First-principles data

initially unpassivated ZrN(100) with sulfur adsorbed to an areal density of 2.4 atoms/nm², 0.84 nm² surface cell / RPBE//r2SCAN+rVV10 / WF 4.60 eV / change in work function from the unmodified surface 2.47 eV
ditantalum carbide in P3̄m1, rhodium diffusion by exchange with a vacancy, occupying the Ta lattice site, associated with a missing Ta atom / r2SCAN (remark: not checked against measurements) / E_b(solute–vacancy), with E_b > 0 for attraction 0.68 eV
3R-moly disulfide, interstitial boron (Bᵢ) / DD-RSH-CAM (remark: a lower state may be missing; a charge may not be stable; this method missed its lab check) / (1-/2-) double acceptor level above the valence band 1.26 eV / (1-/2-) double acceptor level below the conduction band 0.06 eV
baddeleyite-type hafnium(IV) oxide, complex formed by a substitutional sulfur impurity at the oxygen site and a substitutional nitrogen impurity at the oxygen site (S(O)–N(O)), charge +1, at a 3-fold site of O, C1 symmetry, local vibrational mode: the only one / PBEsol at r2SCAN's lattice (remark: its lab check passed, but had no case like this; may lie within the host's longitudinal optical band) / harmonic wavenumber 834 cm⁻¹
a free-standing (101) film of 6 cation layers cut from polar orthorhombic (Pca21) Hf0.5Zr0.5O2, polar axis c, Hf and Zr in alternate planes, with 3 H2O taken up on each face and 1 × (H⁺ taken off on the positive face and H⁺ added on the negative face) per 37 Å² cell / r2SCAN on r2SCAN+rVV10 geometries (remark: not checked against measurements; the bare film is only metastable) / E_ads(H₂O) per cell vs. the bare slab (negative = favourable) -9.248 eV
fragmentation of surface-bound Ru(CO)₅ into Ru(CO)₄ and CO adsorbates on Al-terminated RuAl(100) after preadsorption of 22.3 × 10¹⁴ Ru atoms/cm², surface cell area 1.61 nm² / r2SCAN+rVV10//rev-vdW-DF2 (remark: the same calculation in rev-vdW-DF2 missed its lab check on clean surfaces' barriers; the program warned about an electronic state; the search may have missed a lower arrangement of the layer; no saddle was found on the path) / maximum energy along the proposed reaction path, relative to the gas-phase reactant -6.08 eV / shift in the gas-referenced energy maximum of the proposed path relative to the clean surface -4.27 eV
gaseous OH, name: hydroxyl radical / G0W0@ωB97X-D3(BJ)//ωB97X-D3(BJ) (remark: not checked against measurements) / binding energy of occupied level 1 counted down from the HOMO, degenerate levels counted once 13.0 eV / binding energy of occupied level 2 counted down from the HOMO, degenerate levels counted once 13.9 eV / binding energy of occupied level 3 counted down from the HOMO, degenerate levels counted once 15.9 eV / binding energy of occupied level 4 counted down from the HOMO, degenerate levels counted once 16.8 eV / binding energy of occupied level 5 counted down from the HOMO, degenerate levels counted once 17.7 eV / binding energy of occupied level 6 counted down from the HOMO, degenerate levels counted once 31.1 eV
W(110) (clean surface), C atom (bonded to 2 H, N and C; one of 3 alike) of intact adsorbed Hf(NEtMe)4, surface coverage 0.67 nm⁻² / r2SCAN ΔSCF on r2SCAN+rVV10 geometries (remark: not checked against measurements) / core-level C 1s binding-energy shift (relative to C bonded to 2 H, N and C in gaseous Hf(NEtMe)4, after adding the adsorbate-free surface's work function) -0.27 eV / initial-state part of the C 1s shift (relative to C bonded to 2 H, N and C in gaseous Hf(NEtMe)4, after adding the adsorbate-free surface's work function) 1.96 eV / final-state (screening) part of the C 1s shift (relative to C bonded to 2 H, N and C in gaseous Hf(NEtMe)4, after adding the adsorbate-free surface's work function) -2.23 eV
SiClOCH(CH₃)₂* dissociation to SiOCH(CH₃)₂* and Cl* on C54-phase TiSi₂(131) with mixed Si/Ti termination (indexed with a < b < c) / harmonic transition-state theory on optB88-vdW//rev-vdW-DF2 (remark: the same calculation in rev-vdW-DF2 missed its lab check on barriers; no saddle, and the path may rise further) / log10 of the forward rate coefficient in s⁻¹ at 200 °C 12.4 / log10 of the forward rate coefficient in s⁻¹ at 300 °C 12.4 / log10 of the forward rate coefficient in s⁻¹ at 400 °C 12.5 / log₁₀(k_−1/s⁻¹), reverse step, per site with θ = 1 for each reacting adsorbate, T = 300 °C 6.6
trimethylsilylated amorphous SiO₂ (2.1 OSi(CH3)3 nm⁻², 2.1 OH nm⁻²), etch step (*O)3Si(OSi(CH3)3) + H2O(g) → (*O)3Si(OH) + Si(CH3)3(OH)(g) (H2O replacing OSi(CH3)3), initial coordination shell of the reacting Si: 4 O at 1.59, 1.61, 1.65 and 1.65 Å, scissile bond 1.59 Å, supercell area 1.45 nm² / HSE06-D3(BJ)//r2SCAN+rVV10 with a ωB97M-V cluster correction (remark: r2SCAN+rVV10 missed its lab check on barriers; one patch of a glass that a learned potential made; one site of one small amorphous model) / energy barrier from the adsorbed reactants to the transition state 1.28 eV / E(TS) − E(separated reactants) 0.98 eV / reverse activation barrier with respect to the adsorbed final state 1.18 eV / overall reaction barrier, taken as the greatest climb from any state to a later one on the energy profile including desorption 1.28 eV
amorphous ternary oxide containing indium and zinc in a mole ratio of 1 to 3, In atom (bonded to 6 O at 2.13 to 2.44 Å), melt-quench model no. 6, without defects / LAK on r2SCAN geometries (remark: such values missed their lab check, which had only other elements; a learned potential made the glass) / ¹¹⁵In quadrupole coupling C_Q (eQV_zz/h) 272 MHz
TiAl in P4/mmm, L10 structure, in uniaxial strain normal to (001), lateral lattice held / r2SCAN (remark: run without spin, though a magnetic state lies lower at the highest stress; past the first instability in r2SCAN) / in-plane normal stress along [100] at maximum stress (tension positive) 10.4 GPa / in-plane normal stress component orthogonal to [100] at the stress maximum (positive if tensile) 10.4 GPa / minimum Ti–Al distance at maximum stress among atoms that are neighbors in the unstrained crystal 3.4 Å / length of the longest original Ti–Al bond at the stress maximum 3.40 Å / shortest Ti–Ti bond length at peak stress among bonds present in the unstrained crystal 2.81 Å / longest Ti–Ti bond length at peak stress (bonds as defined in the unstrained crystal) 2.81 Å
Sn impurity at the coincidence-matched Ru(0001)/Ta(110) (bcc) heterointerface, Γ = 1/0.76 atoms/nm², 6:5 interface supercell, twisted by 19.5°, Ta lattice strained 0.2% and -1.8% / PBEsol (remark: the same calculation in r2SCAN missed its lab check; an idealized interface, with no sites tried inside the Ta; the conductor would break within itself first) / effect of solute on work of separation, per solute atom, Rice-Wang (positive = cohesion-enhancing, negative = embrittling), Ta-side fracture surface carrying the solute -1.07 eV
tantalum(III) nitride in P6̄m2, iridium diffusion by exchange with a vacancy, Ta sublattice, paired with V_Ta, rich limits at the elemental references or the onset of spontaneous vacancy formation, other compounds not considered / RPBE on r2SCAN geometries (remark: the same calculation in r2SCAN missed its lab check; may not be converged with the cell's size; diffusion in real samples may be far faster) / E_a for diffusion, equilibrium c_v, Ta-rich 5.11 eV / E_a for diffusion, equilibrium c_v, N-rich 3.22 eV
amorphous ternary oxide containing gallium and zinc in a mole ratio of 2 to 1, Zn atom (bonded to 5 O at 1.94 to 2.50 Å), melt-quench model no. 5, without defects / LAK on r2SCAN geometries (remark: such values missed their lab check; a learned potential made the glass) / electric quadrupole interaction constant C_Q(⁶⁷Zn) 25.6 MHz
gaseous MgCl(SMe), name: chloro(methanethiolato)magnesium / binary-encounter-Bethe (BEB) theory on G0W0 levels//ωB97X-D3(BJ) (remark: not checked against measurements) / electron energy at which the ionization cross section peaks 61 eV